DFT results

Formula, Case, Method, Remark, Result
gaseous CH3F⁺, "doublet, cation of: fluoromethane", ωB97X-D3(BJ), -, shortest centre–ligand C–H bond distance 1.089 angstrom; maximum centre-to-ligand C–H distance 1.173 angstrom; distance between the carbon and fluorine atoms 1.283 angstrom; min ∠F-C-H 110 deg; maximum F–C–H valence angle 117 deg; smallest ∠(H–C–H) 75 deg
gaseous ZnEt(NEtMe), name: ethyl(ethylmethylamido)zinc, PBE0-D3(BJ)//ωB97X-D3(BJ), not checked against measurements; the ion is at best metastable, adiabatic electron affinity E_ea -0.27 eV; anion vertical electron detachment energy (VEDE) 0.44 eV